beta-lutetium pyrosilicate by HSE06 → HSE06 lattice thermal conductivity along the most conductive direction at 300 K 11.79 W/m·K
mazorite (barium orthophosphate), temperature: 300 by HSE06 → HSE06 lattice thermal conductivity along the most conductive direction at 300 K 1.66 W/m·K, directionally averaged lattice thermal conductivity κ_L of the isotopically pure crystal at 300 K from the HSE06 phonon BTE 1.44 W/m·K, 4ph share of the total scattering rate of heat-carrying phonons at 300 K (HSE06 phonon BTE) 22.8 %, phonon MFP at 50% of cumulative κ_L at 300 K from the HSE06 Boltzmann transport equation 5.7 nm, lattice thermal conductivity along the a axis at 300 K from the Boltzmann transport equation with HSE06 1.32 W/m·K, phononic thermal conductivity κ_ph parallel to the crystallographic b axis at 300 K from the BTE at the HSE06 level 1.32 W/m·K